Computed values

AgCuGe2 (space group P-3m1) by DFT (PBEsol) -> formation energy 0.10 eV per atom